Compound, Symmetry, Case, Theory, Remark, Result
C₉H₁₅GdO₁₂, "Cc, No. 9", Gd 3d5/2 XPS peak, HSE06, -, E_B referred to the valence-band maximum (VBM) 1181.05 eV
VMgO₃, "Cmcm, No. 63", "V 2p XPS peak, reference: vanadium, in space group 229", r2SCAN, -, E_B referred to the valence-band maximum (VBM) 514.28 eV; ΔBE 2.18 eV; core-hole screening contribution to the binding energy shift 0.98 eV
cubic Cu₃B₇O₁₃Cl, -, "Cu 2p XPS peak, reference: copper, in space group 225", r2SCAN, "Divalent Cu's line probably comes out about 2 eV too low, so even the shift's sign may be wrong", E_B referred to the valence-band maximum (VBM) 930.46 eV; ΔBE -2.24 eV; core-hole screening contribution to the binding energy shift -1.84 eV
CuBa₂Si₂O₇, "P4̄2₁m, No. 113", "Cu 2p XPS peak, reference: copper, in space group 225", r2SCAN, "Divalent Cu's line probably comes out about 2 eV too low, so even the shift's sign may be wrong", E_B referred to the valence-band maximum (VBM) 930.34 eV; ΔBE -2.36 eV; core-hole screening contribution to the binding energy shift -1.21 eV